First-principles data

1. Ca₆AsN₂Br₃ in C2/m: DFT (r2SCAN) mean electron mass 0.66 electron masses
2. rock-salt titanium carbide: DFT (r2SCAN) mean Bader charge (Ti) 1.79 e, mean Bader charge (C) -1.79 e
3. ordered ZrAs₀.₂P₀.₈ in Immm: DFT (r2SCAN) states at the Fermi level per eV per atom of its element (Zr 4d) 0.72, states at the Fermi level per eV per atom of its element (As 4s) 0.012, states at the Fermi level per eV per atom of its element (As 4p) 0.12, states at the Fermi level per eV per atom of its element (P 3p) 0.11
4. Rb₃BAsP in Cc: r²SCAN+rVV10 field gradient Vzz (B) -2.76 ×10²¹ V/m², field gradient's asymmetry (B) 0.01, quadrupole coupling size (B) 2.71 MHz, highest NQR line (B) 1.35 MHz, field gradient Vzz (As) -1.70 ×10²¹ V/m², field gradient's asymmetry (As) 0.61
5. W₂Ru₅AlB₂ in P4/mbm: DFT (r2SCAN) electrons per atom (filled shells, W 5d) 4.6, band centre from the Fermi level (filled shells, W 5d) -3.24 eV, electrons per atom (filled shells, Ru 4d) 7.3, band centre from the Fermi level (filled shells, Ru 4d) -3.36 eV, electrons per atom (filled shells, Al 3p) 2.1, band centre from the Fermi level (filled shells, Al 3p) -3.94 eV
6. Sr₃Th₃PuN₈ in R-3m: DFT (r2SCAN) nearest neighbours (Pu–N) 2.20 Å, nearest neighbours (Th–N) 2.47 Å, nearest neighbours (Sr–N) 2.73 Å
7. Pt4Ag in R-3m: DFT (r2SCAN) resistivity times mean free path along worst axis 12.2 ×10⁻¹⁶ Ω m²
8. Rh6GeB3 in P21/m: DFT (r2SCAN) mean Bader charge (Rh) -0.14 e, mean Bader charge (Ge) 0.42 e, mean Bader charge (B) 0.14 e
9. C₁₆H₁₅N₃O₂S in P-1: r²SCAN+rVV10 distance to the next valence band 0.01 eV
10. RbHo2Cu3S5 in Cmcm: DFT (r2SCAN) shear modulus 35.9 GPa, Young's modulus 89.8 GPa, Poisson ratio 0.25, density 5.70 g/cm³, hydrostatic bulk modulus 59.9 GPa, universal anisotropy index 0.34
11. Sr₂EuSbBr₃ in P4/mmm: r²SCAN+rVV10 volume 36.6 Å³ per atom
12. LaPtGa₂Al in Imm2: DFT (r2SCAN) states at Fermi level with spin-orbit coupling 0.45 per eV per atom
13. lithium hexafluorohafnate in P-31m: DFT (r2SCAN) electron mass (in the ab plane) 6.3 m_e, electron mass (along c) 7.1 m_e
14. CsBiMgTe₃ in P2₁/m: hybrid DFT (HSE06) calculated band gap 1.98 eV
15. NdCrAsO in P4/nmm: DFT (r2SCAN) field gradient Vzz (Cr) 1.70 ×10²¹ V/m², field gradient's asymmetry (Cr) 0.00, quadrupole coupling size (Cr) 6.17 MHz, highest NQR line (Cr) 3.09 MHz, field gradient Vzz (As) -1.96 ×10²¹ V/m², field gradient's asymmetry (As) 0.00
16. Ag₂TiTe₃ in P2₁/m: r²SCAN+rVV10 electrons per atom (filled shells, Ag 4d) 9.8, band centre from the valence band top (filled shells, Ag 4d) -4.97 eV, electrons per atom (filled shells, Ti 3d) 2.8, band centre from the valence band top (filled shells, Ti 3d) -2.25 eV, electrons per atom (filled shells, Te 5s) 1.9, band centre from the valence band top (filled shells, Te 5s) -11.44 eV
17. Ta₆MnGa₂ in P-62m: DFT (r2SCAN) plasma frequency 3.86 eV, rms Fermi velocity 4.33 ×10⁵ m/s, resistivity times mean free path 14.7 ×10⁻¹⁶ Ω m², lowest plasma frequency 2.21 eV, highest plasma frequency 5.91 eV, resistivity times mean free path along best axis 6.27 ×10⁻¹⁶ Ω m²
18. Sr3WO5Cl2 in Cmcm: r²SCAN+SOC r2SCAN gap with the coupling 4.00 eV
19. Ba₂YCu₂CoO₇ in Pmmm: r²SCAN+U energy of formation -2.19 eV per atom
20. Ra2NpO2(PO4)2 in C2/m: r²SCAN+U mean Bader charge (Ra) 1.74 e, mean Bader charge (Np) 2.92 e, mean Bader charge (P) 3.85 e, mean Bader charge (O) -1.41 e
21. YZnAl₂ in Cmcm: DFT (r2SCAN) states at the Fermi level per eV per atom of its element (Y 4d) 1.14, states at the Fermi level per eV per atom of its element (Zn 3d) 0.025, states at the Fermi level per eV per atom of its element (Al 3p) 0.39
22. CuAsOSe in P2₁: DFT (r2SCAN) energy of formation -0.56 eV per atom
23. IrPtB in P2₁/m: DFT (r2SCAN) energy of formation -0.23 eV per atom
24. Ba₃Tl₄Sb₄ in Immm: r²SCAN+rVV10 plasma frequency 2.39 eV, rms Fermi velocity 6.38 ×10⁵ m/s, resistivity times mean free path 59.1 ×10⁻¹⁶ Ω m², lowest plasma frequency 1.93 eV, highest plasma frequency 2.83 eV, resistivity times mean free path along best axis 45.9 ×10⁻¹⁶ Ω m²